Simulation summary

1-dimethylamino-2-propanol adsorbed on hydroxylated α-Al2O3(0001), with 15.3 bridging OH per nm² (coverage 0.73 × 10¹⁴ cm⁻², molecular state) was studied in ωB97M-V//r²SCAN+rVV10 (remark: not checked against measurements), where its electronic adsorption energy ΔE<sub>ads</sub>, exothermic negative equals -1.04 eV.
the adsorption system SiH<sub>3</sub>OC(CH<sub>3</sub>)(CHC(CH<sub>3</sub>)(O)) on ruthenium (10-11) was studied in rev-vdW-DF2 (remark: this method missed its lab check; a lower, chelated state may have been missed; some starts fell apart, so it may be short-lived), where its adsorbate binding energy (negative = attractive) equals -1.14 eV and its formation energy w.r.t. CH<sub>4</sub>(g) + H<sub>2</sub>O(g) + SiH<sub>4</sub>(g) + H<sub>2</sub>(g) equals 4.00 eV.
Within RPBE-D3//r²SCAN+rVV10, NH<sub>3</sub>* on rutile TiO<sub>2</sub>(110) chlorinated with 2.6 on-top and 2.6 bridging Cl per nm² (coverage 0.87 × 10¹⁴ cm⁻², molecular state) (remark: not checked against measurements; depends on the slab's thickness) is found to have an electronic adsorption energy ΔE<sub>ads</sub>, exothermic negative of -1.40 eV.
HfI<sub>4</sub> adsorbed on dehydrated a-SiO<sub>2</sub> with strained, exposed Si sites and a free OH density of 1.4 nm⁻² (coverage 0.69 × 10¹⁴ cm⁻², molecular state) was studied in HSE06-D3//r²SCAN+rVV10 (remark: the same calculation in r2SCAN+rVV10 missed its lab check; one small patch, and a learned potential made the glass; the surface is metastable, as it has a lower form; at best metastable, as a reacted form is lower in r2SCAN+rVV10), where its electronic adsorption energy ΔE<sub>ads</sub>, exothermic negative equals -1.52 eV.
Hf(OMe)4 adsorbed on hydroxylated monoclinic ZrO2(-111), with 4.5 bridging OH per nm² (coverage 0.75 × 10¹⁴ cm⁻², molecular state) was studied in r²SCAN+rVV10 (remark: not checked against measurements; counts from the monomer, though the vapour can be largely dimers; a bond of the surface opens), where its electronic adsorption energy ΔE<sub>ads</sub>, exothermic negative equals -4.17 eV.
MoOCl<sub>2</sub>_ads on molybdenum (321) was studied in rev-vdW-DF2 (remark: this method missed its lab check; some starts fell apart, so it may be short-lived), where its adsorbate binding energy (negative = attractive) equals -6.32 eV and its energy of formation from Mo(s), HCl(g), H<sub>2</sub>O(g) and H<sub>2</sub>(g) equals -5.24 eV.
Within RPBE-D3//r²SCAN+rVV10, NH<sub>2</sub> adsorbed on the fluorinated m-HfO<sub>2</sub>(-111) surface with a surface F density of 18.3 nm⁻² (coverage 0.76 × 10¹⁴ cm⁻², molecular state) (remark: not checked against measurements; the surface is metastable, as it has a lower form; a bond of the surface opens) is found to have an electronic adsorption energy ΔE<sub>ads</sub>, exothermic negative of -0.83 eV.
B<sub>2</sub>H<sub>6</sub>/hydroxylated bixbyite Y<sub>2</sub>O<sub>3</sub>(111), bridging OH density 3.1 nm⁻² (coverage 0.52 × 10¹⁴ cm⁻², molecular state) was studied in ωB97M-V//r²SCAN+rVV10 (remark: not checked against measurements; at best metastable, as a reacted form is lower in r2SCAN+rVV10), where its electronic adsorption energy ΔE<sub>ads</sub>, exothermic negative equals -0.53 eV.
atomic chlorine on hydrogen-terminated silicon (111) with one hydrogen per top-layer silicon atom (areal density of adsorbates: 0.87 nm⁻²) was studied in rev-vdW-DF2//r²SCAN+rVV10 (remark: not checked against measurements; a bond of the surface opens), where its electronic adsorption energy ΔE<sub>ads</sub>, exothermic negative equals -1.60 eV and its E(adsorbate/surface) − E(surface) − ½E(Cl<sub>2</sub>) equals -0.19 eV.
Within rev-vdW-DF2, NO_ads on rhodium (111) (remark: this method missed its lab check) is found to have an adsorbate binding energy (negative = attractive) of -2.68 eV and an energy of formation from NH<sub>3</sub>(g), H<sub>2</sub>O(g) and H<sub>2</sub>(g) of 1.53 eV.
Mo(NtBu)2(NMe2)2 adsorbed on β-Si3N4(0001) with 6.0 F and 6.0 NH per nm² (coverage 0.67 × 10¹⁴ cm⁻², molecular state) was studied in HSE06-D3//r²SCAN+rVV10 (remark: not checked against measurements), where its electronic adsorption energy ΔE<sub>ads</sub>, exothermic negative equals -0.81 eV.
3-hexyne adsorbed on bare Cu(111) (coverage 0.67 × 10¹⁴ cm⁻², molecular state) was studied in r²SCAN+rVV10 (remark: this method missed its lab check), where its electronic adsorption energy ΔE<sub>ads</sub>, exothermic negative equals -1.97 eV.